DFT results

Hf at the Sn position in CdSnS3 in R32 (1/6 substitution) was studied in GGA-PBEsol, where its substitution energy equals -3.29 eV. Br at the S position in Cd4Se3S in P-43m (1/4 substitution) was studied in PET-OMat-S (machine-learned potential), where its substitution energy equals -0.06 eV.